{"formula": "N_O in amorphous Ga-Zn oxide (Ga:Zn = 1:2)", "case": "parent site O, CN = 4: Ga (1.92 Å), Zn (1.96, 1.99, 2.09 Å)", "xc": "r2SCAN", "remark": "a learned potential made the glass; not checked against measurements, and a related check on crystals missed; one site in one model", "incorporation energy of ½N2 into the O vacancy (initial charge 0, final charge -1, Fermi energy at the CBM, negative if exothermic) [eV]": 0.18, "incorporation energy of ½N2 into the O vacancy (initial charge +2, final charge -1, Fermi energy at the CBM, negative if exothermic) [eV]": -0.10}
{"formula": "decomposition of surface-bound CF2 to surface-bound CF and fluorine adatom on Ru(0001)", "xc": "rev-vdW-DF2", "remark": "this method missed its lab check", "transition-state energy relative to the adsorbed reactant [eV]": 0.08}
{"formula": "ferroelectric orthorhombic HfO2", "case": "vacancy on the O sublattice, O site, CN = 4 (Hf), d_avg = 2.18 Å, M = 0 μB (q = +2), 1 μB (q = +1), metastable at q = +1", "xc": "HSE06", "remark": "such barriers missed their lab check, and real ones can be far lower", "Marcus activation energy for electron capture by the defect in charge state +2 [eV]": 0.14, "ΔEb for hole capture, q = +1 (classical, from potential energy curves along the configuration coordinate) [eV]": 1.47, "Marcus barrier for valence-band hole capture by the +1 charge state [eV]": 0.93}
{"formula": "W", "sg": "Im-3m", "case": "freestanding 1.75 nm (100) film, 11 ML thick", "xc": "PBEsol on rescaled r2SCAN geometries", "remark": "this method missed its lab check on elements' work functions", "Φ [eV]": 4.19}
{"formula": "isolated neutral Al–Te atom pair", "case": "lowest-energy state found, classical scattering from the repulsive branch, as a function of c.m. collision energy", "xc": "scalar-relativistic PBE0", "remark": "not checked against measurements", "transport cross section at 100 eV [Å²]": 4.00, "transport cross section at 300 eV [Å²]": 2.37, "transport cross section at 1000 eV [Å²]": 1.21, "transport cross section at 3000 eV [Å²]": 0.571}
{"formula": "gas-phase reaction ZnMe2 + HF → ZnMeF + CH4", "xc": "transition-state theory on CCSD(T)//PBE0-D3(BJ)", "remark": "not checked against measurements; the barrier from the reactants' complex may be much higher", "log10 of the pseudo-first-order rate coefficient (s⁻¹) at 200 °C under 100 Pa of the co-reactant": -0.7, "log10 of the pseudo-first-order rate coefficient (s⁻¹) at 300 °C under 100 Pa of the co-reactant": 0.1, "log10 of the pseudo-first-order rate coefficient (s⁻¹) at 400 °C under 100 Pa of the co-reactant": 0.7}
{"formula": "clean Si(111)-2×2 adatom surface", "case": "neutral As atom on Si's site, periodic surface cell, 1.54 nm²", "xc": "rev-vdW-DF2//r2SCAN+rVV10", "remark": "r2SCAN+rVV10 missed its lab check", "segregation energy from the sixth atomic layer to an adatom's place (negative if favourable) [eV]": -0.80, "segregation energy from the sixth atomic layer to the top atomic layer (a site that bears an adatom) (negative if favourable) [eV]": -0.63, "segregation energy from the sixth atomic layer to the top atomic layer (a threefold site) (negative if favourable) [eV]": -1.34, "segregation energy from the sixth atomic layer to the second atomic layer, negative if favourable [eV]": -0.30, "subsurface segregation energy from layer 6 to layer 3, negative if favored [eV]": -0.20}
{"formula": "isolated neutral S–Pb atom pair", "case": "ΔE = E_pair − ΣE_atom, lowest electronic state identified", "xc": "scalar-relativistic r2SCAN", "remark": "not checked against measurements; lacks spin-orbit coupling, which matters here", "E_int at R = 1.6 Å [eV]": 8.799, "E_int at R = 1.8 Å [eV]": 0.187, "E_int at R = 2 Å [eV]": -3.455, "E_int at R = 2.2 Å [eV]": -4.630}